With LDA, we obtain for CrZn4Ir4 in Cm (remark: doubtful: it includes the strain energy of another functional's geometry) an excess enthalpy over a mechanical mixture of I4/mmm CrIr8 and I4/mmm CrZn8 of -98.50 meV/atom.